Calculated properties

A surface Cu atom (bonded to 9 Cu, and to C of the adsorbate; 0.1 Å above the adsorbate-free surface's top heavy atom; one of 3 alike) beside reacted tricarbonyl(1,3-cyclohexadiene)ruthenium (split into C8H8O2Ru (on Cu) and CO (on Cu)) on uncovered (111) face of copper (coverage = 1.14/nm2) was studied in PBEsol ΔSCF on r²SCAN+rVV10 geometries (remark: its lab check passed, but had no case like this; other products may be lower), where its Cu 2p3/2 binding energy (referenced to the Fermi level, calibrated to one measured line) equals 933.02 eV and its Cu 2p3/2 relative binding energy (substrate line set to zero) equals 0.21 eV.